DFT results

Task: estimate the r²SCAN result for hafnium indium nitride (Hf₆In₂N) in P3̄m1.
Answer: cell length a 6.276 angstrom, unit-cell edge length c 5.121 angstrom, ρ 12.49 g cm⁻³, average nearest-neighbor distance ⟨dNN⟩ 2.431 angstrom and mean In–neighbor distance (12 nearest neighbors) 3.139 angstrom